cubic LaSn3(100) deposited on rhombohedral AgInO2(01-12) by r²SCAN+rVV10 with HSE06 band edges (remark: this method failed a lab check: a barrier's change between two metals on one substrate) => electron Schottky barrier -0.197 eV, hole Schottky barrier 1.81 eV
LaScO3(100)/Ir(001) interface by r²SCAN+rVV10 with HSE06 band edges => electron Schottky barrier 2.66 eV